Simulation summary

The band of the umbrella of CH3 bonded to Si (3 modes per cell) at the reacting site before the step O-SiMe3* + HfCl4 → O-HfCl3* + SiMe3Cl (earlier: SiMe3(NMe2) binds at O-H and loses NMe2 as HNMe2) on hydroxylated α-cristobalite SiO₂(101) (single silanols, 4.9 OH/nm²) (supercell cross-section 1.6 nm²) was studied in GGA-PBEsol (remark: such values missed their lab check in r2SCAN+rVV10), where its intensity-weighted average harmonic wavenumber equals 1216 1/cm.